Calculated properties

crystal & case & functional & remark & equilibrium charge state for E$_{F}$ = E$_{VBM}$ of 4H-SiC [e] & defect charge state with the Fermi level at the conduction band edge of 4H-SiC [e] \\
\hline
Ti on Si's site near the interface of nitrided SiO2 on the polar faces of 4H-SiC & 3.1 Å into the 4H-SiC from interface 1, the Si face, (0001), of 4H-SiC against nitrided SiO2 & HSE06 & one site in one model; shallow levels aren't counted & 0.00 & -1 \\
C at an interstitial site near the interface between (0001)-oriented 4H-SiC and its Al$_{2}$O$_{3}$ overlayer & a-Al$_{2}$O$_{3}$/4H-SiC(000-1) C-face, interface 2, 1.7 Å into the a-Al$_{2}$O$_{3}$, q = 0: 1 Al + 2 O neighbours, q = -4: 2 Al + 1 O neighbours & TASK & one site in one model; shallow levels aren't counted; includes a wider rearrangement of the stack; its rebonding leaves an atom further out short of a bond; involves a charge that breaks a bond of the interface's own; the defect moves or rebonds away from this site & 0.00 & -4 \\